Formula & Space group & Case & Functional & n$_{BSE}$(589 nm) & experimental value \\
\hline
GaAl3N4 & Amm2 & -0.5% biaxial strain in the (001) plane & HSE06+BSE & 2.321 & - \\
gallium nitride & - & applied [0001]–[1$\bar{1}$00] shear of +3% & HSE06+BSE & 2.461 & unstrained GaN (wurtzite, P63mc): refractive index 2.3 (at 1550 nm) \\
trigonal Ca$_{3}$SeTe$_{2}$ & P$\bar{3}$m1 & - & HSE06+BSE & 2.804 & - \\
trigonal GaNH$_{2}$ & P3m1 & - & HSE06+BSE & 2.028 & - \\